DFT results

r2SCAN+U+rVV10 gives NaMo2O2Cl6 (C2/m) a partial DOS of Mo 4d states at EF per eV and Mo atom of 0.68, a partial DOS of O 2p states at EF per eV and O atom of 0.11 and a partial DOS of Cl 3p states at EF per eV and Cl atom of 0.14. HSE06 predicts that Na2Ba3C4N8 (P2_1/c) has a theoretical minimum direct energy gap of 4.57 eV and a bandgap calculated with spin–orbit coupling (SOC) of 4.58 eV. r2SCAN+U gives URb2Br6 (P2_1/c) a magnetic moment at the U site of 1.96 μ_B. r2SCAN+U predicts that VSn2F6 (P-3m1) has an EFG Vzz (F) of 10.2 ×10²¹ V/m² and an asymmetry parameter η of the F EFG tensor of 0.25. r2SCAN predicts that SnGa2Ag5 (Immm) has a density of electronic states at εF of 0.31 per eV per atom. r2SCAN+rVV10 shifted to the HSE06 gap gives GdYH2I4 (P-6m2) a direct optical absorption onset E_onset at 1 μm⁻¹ of 4.14 eV, a theoretical onset–gap separation (E_onset − E_gap) of 0.48 eV, a direct optical absorption onset E_onset at 10 μm⁻¹ of 4.70 eV, a 589 nm absorption coefficient due to k-conserving transitions of 0.00 per μm and a photovoltaic efficiency limit of a 0.5 μm film from direct optical transitions of 0.0 %. r2SCAN predicts that ZnCu12Ge3 (P4/mmm) has a n(Ge 4p) per atom summed over filled states of 3.4 and an occupied Ge 4p band center relative to the Fermi level of -4.29 eV. r2SCAN predicts that AgPdLa2As2O2 (P-4m2) has a ħω_p of 3.22 eV, an rms Fermi velocity ⟨v_F²⟩^(1/2) of 3.95 ×10⁵ m/s, a ρ0 × λ of 19.9 ×10⁻¹⁶ Ω m², a lowest plasma frequency ωp of 0.86 eV, a maximum Drude plasma frequency of 3.89 eV and a resistivity–mean free path product along the best axis of 13.8 ×10⁻¹⁶ Ω m².